When adsorbed CHC on Ir(111) with preadsorbed O at 7.8 atoms/nm² (surface cell area 1.03 nm²) is calculated with RPBE//rev-vdW-DF2 (remark: the same calculation in rev-vdW-DF2 missed its lab check on clean surfaces), the ΔE_form (ref. CH4(g) and H2(g)) is 4.54 eV and the ΔE_ads relative to the clean surface (positive = weaker adsorption) is 1.33 eV.
When SiICH3(ads) on hex. MoSi2(10-11) (Si-term.) is calculated with optB88-vdW//rev-vdW-DF2 (remark: the same calculation in rev-vdW-DF2 missed its lab check), the formation energy with CH4(g), SiH4(g), HI(g) and H2(g) as reference species is -1.68 eV.
When adsorbed CH2C(O)CHC(CH)O on Rh(111) is calculated with r2SCAN+rVV10//rev-vdW-DF2 (remark: the same calculation in rev-vdW-DF2 missed its lab check; the slab's lower magnetic state isn't used), the formation energy referenced to gas-phase CH4, H2O and H2 is 6.03 eV.
We ran RPBE//rev-vdW-DF2 on CH* on Al/Sc-terminated Al3Sc(111) precovered with 13.8 N*/nm² (surface cell area 1.16 nm²) (remark: the same calculation in rev-vdW-DF2 missed its lab check on clean surfaces; the surface itself rearranges; the layer rearranges into a higher form than its reference, and a lower one may exist; an adsorbed state may be short-lived; the layer has a lower arrangement that the search missed; the layer is metastable) and found that its ΔE_form (ref. CH4(g) and H2(g)) is 1.27 eV and its ΔE_ads relative to the clean surface (positive = weaker adsorption) is -0.46 eV.